{"formula": "trigonal Rb2AgIrCl6", "sg": "P-3m1, no. 164", "xc": "DFT-LDA", "reciprocal of the direction-averaged inverse hole effective mass [m0]": 2.001}
{"formula": "monoclinic Ba2Ag5AsSe5S", "sg": "Cm, no. 8", "xc": "DFT (PBEsol)", "reciprocal of the direction-averaged inverse hole effective mass [m0]": 0.866}
{"formula": "monoclinic Al2TeSSe", "sg": "Cc, no. 9", "xc": "DFT (r2SCAN)", "reciprocal of the direction-averaged inverse hole effective mass [m0]": 0.655}
{"formula": "trigonal BaFe2O6", "sg": "P-31m, no. 162", "xc": "DFT (r2SCAN)", "remark": "not the ground state", "reciprocal of the direction-averaged inverse hole effective mass [m0]": 0.882, "maximum phonon frequency at Γ (simulation cell) [1/cm]": 687.1, "maximum atom-resolved spin moment [μB]": 2.396}
{"formula": "rhombohedral Mg3Ga2O6", "sg": "R3m, no. 160", "xc": "DFT (PBEsol)", "remark": "doubtful", "reciprocal of the direction-averaged inverse hole effective mass [m0]": 2.571}
{"formula": "orthorhombic Al3PAsSb", "sg": "C222, no. 21", "xc": "DFT (r2SCAN)", "reciprocal of the direction-averaged inverse hole effective mass [m0]": 0.275}
{"formula": "monoclinic Ca2CN2Cl2", "sg": "C2/m, no. 12", "xc": "DFT (PBEsol)", "remark": "doubtful", "reciprocal of the direction-averaged inverse hole effective mass [m0]": 1.532}
{"formula": "orthorhombic In2SeBrCl3", "sg": "Fmm2, no. 42", "xc": "DFT (r2SCAN)", "reciprocal of the direction-averaged inverse hole effective mass [m0]": 0.462, "maximum phonon frequency at Γ (simulation cell) [1/cm]": 244.8, "In2SeCl4–In2SeBr4 mixing energy (I4/mmm endmembers as reference) [meV per atom]": 2.039}
{"formula": "monoclinic ScVO4", "sg": "P2/c, no. 13", "xc": "DFT (PBEsol)", "reciprocal of the direction-averaged inverse hole effective mass [m0]": 1.331, "shear modulus (VRH average) [GPa]": 60.87, "E_VRH [GPa]": 162.6, "energy relative to the I41/amd phase [meV per atom]": 42.62, "Poisson's ratio (Voigt–Reuss–Hill average)": 0.336}
{"formula": "orthorhombic SrPb3Se4", "sg": "Cmmm, no. 65", "xc": "HLE17", "remark": "doubtful", "reciprocal of the direction-averaged inverse hole effective mass [m0]": 0.220}
{"formula": "Na2SICl3Br2", "sg": "Fmm2", "xc": "DFT (PBEsol)", "remark": "doubtful", "reciprocal of the direction-averaged inverse hole effective mass [m0]": 0.923}
{"formula": "monoclinic LiGaSSe", "sg": "Cm, no. 8", "xc": "optB88-vdW", "reciprocal of the direction-averaged inverse hole effective mass [m0]": 0.576}
{"formula": "monoclinic SnGe5S2Te4", "sg": "Cm, no. 8", "xc": "DFT-LDA", "reciprocal of the direction-averaged inverse hole effective mass [m0]": 0.340}
{"formula": "orthorhombic SrLuAgSe3", "sg": "Cmcm, no. 63", "xc": "DFT (r2SCAN)", "reciprocal of the direction-averaged inverse hole effective mass [m0]": 0.452, "shear modulus (VRH average) [GPa]": 18.51, "E_VRH [GPa]": 49.53, "Poisson's ratio (Voigt–Reuss–Hill average)": 0.338, "longitudinal sound speed in the polycrystalline material [km/s]": 3.362}
{"formula": "trigonal HgZn5Se2Te4", "sg": "P3m1, no. 156", "xc": "DFT (r2SCAN)", "reciprocal of the direction-averaged inverse hole effective mass [m0]": 0.237}
{"formula": "trigonal BaSrAl4O8", "sg": "P-31m, no. 162", "xc": "DFT-LDA", "reciprocal of the direction-averaged inverse hole effective mass [m0]": 2.034}